DFT results

When the process GaH$_2$F(g) + e⁻ → GaHF(g) + H⁺(g) + 2e⁻ is calculated with ωB97M-V//ωB97X-D3(BJ) (remark: not checked against measurements), the thermodynamic threshold (T = 0 K) is 16.77 eV. We ran r2SCAN-D4//ωB97X-D3(BJ) on electron-attachment-induced OH loss from gas-phase ZrF(OH)$_2$ giving ZrF(OH)⁻ (remark: not checked against measurements) and found that its thermodynamic threshold (T = 0 K) is 4.95 eV. When ion-pair production in the gas phase (e + AsHF$_2$ → AsHF⁺ + F⁻ + e) is calculated with B2GP-PLYP-D3(BJ)//ωB97X-D3(BJ) (remark: not checked against measurements), the thermodynamic threshold (T = 0 K) is 10.45 eV. We ran ωB97M-V//ωB97X-D3(BJ) on the gas-phase dissociative ionization e⁻ + RhBr(CO) → Rh(CO) + Br⁺ + 2 e⁻ (remark: not checked against measurements) and found that its thermodynamic threshold (T = 0 K) is 14.40 eV. When dissociative ionization of gaseous RuCl2Br2 into RuClBr2 + Cl⁺ + 2 e⁻ by electron impact is calculated with ωB97M-V//ωB97X-D3(BJ) (remark: not checked against measurements), the thermodynamic threshold (T = 0 K) is 15.41 eV. When the gas-phase dissociative ionization e⁻ + Mo(iPrCp)H2 → Mo(iPrCp)H⁺ + H + 2 e⁻ is calculated with PBE0-D3(BJ)//ωB97X-D3(BJ) (remark: not checked against measurements; a ground state's spin is unsure), the thermodynamic threshold (T = 0 K) is 8.74 eV. We ran CCSD(T)//ωB97X-D3(BJ) on the gas-phase dissociative ionization e⁻ + TeEtF → TeF + C2H5⁺ + 2 e⁻ (remark: not checked against measurements) and found that its thermodynamic threshold (T = 0 K) is 10.33 eV. We ran ωB97M-V//ωB97X-D3(BJ) on ion-pair production in the gas phase (e + MgI(NH$_2$) → Mg(NH$_2$)⁺ + I⁻ + e) (remark: not checked against measurements) and found that its thermodynamic threshold (T = 0 K) is 7.59 eV. We ran PBE0-D3(BJ)//ωB97X-D3(BJ) on the gas-phase ion-pair formation e⁻ + GaMe(dmae) → GaMe⁺ + dmae⁻ + e⁻ (dmae: 2-dimethylaminoethoxo) (remark: not checked against measurements) and found that its thermodynamic threshold (T = 0 K) is 8.85 eV. We ran r2SCAN-D4//ωB97X-D3(BJ) on the gas-phase dissociative electron attachment e⁻ + AlMe2(nPr) → AlMe2⁻ + nPr (remark: not checked against measurements) and found that its thermodynamic threshold (T = 0 K) is 2.30 eV. We ran CCSD(T)//ωB97X-D3(BJ) on the dissociative attachment process e + CF$_3$OCF=CF$_2$ → F⁻ + CF$_3$OCCF$_2$ in the gas phase (parent molecule: perfluoro(methyl vinyl ether)) (remark: not checked against measurements) and found that its thermodynamic threshold (T = 0 K) is 1.89 eV. We ran PBE0-D3(BJ)//ωB97X-D3(BJ) on gas-phase ion-pair production with cation rearrangement (e⁻ + MoH$_2$Cl → MoH$_2$⁺ + Cl⁻ + e⁻) (remark: not checked against measurements) and found that its thermodynamic threshold (T = 0 K) is 7.51 eV.